NbSbO5 (Cc) by r2SCAN+rVV10 -> incompressibility 141 GPa
EuCo2P2 (I4/mmm) by r2SCAN meta-GGA -> incompressibility 87 GPa
Y₆Hf₅N₉ (R3̄m, #166) by r2SCAN meta-GGA -> incompressibility 186 GPa
ScTi₄N₄ (C2/c, #15) by r2SCAN meta-GGA -> incompressibility 222 GPa
LaPtN (P42/mmc) by r2SCAN meta-GGA -> incompressibility 136 GPa
InGaTeSe (P63mc) by r2SCAN+rVV10 -> incompressibility 27 GPa
tripotassium tetrathiovanadate (Pnma, #62) by r2SCAN+rVV10 -> incompressibility 23 GPa
Ag2GaTe3 (Imm2) by r2SCAN meta-GGA -> incompressibility 45 GPa
RbSn₂As₂ (C2/m, #12) by r2SCAN+rVV10 -> incompressibility 39 GPa
ScHf₉N₁₂ (P2/m, #10) by r2SCAN meta-GGA -> incompressibility 229 GPa
Nb₂RePtB₅ (P3̄m1, #164) by r2SCAN meta-GGA -> incompressibility 288 GPa
NaZn2Ta2F15 (R-3c) by r2SCAN meta-GGA -> incompressibility 19 GPa